rhombohedral La2SbAs [R-3m], compare: mixture
functional: PBEsol against the same mixture
energy above the competing phase assemblage at the GGA-PBEsol level: 13 meV atom⁻¹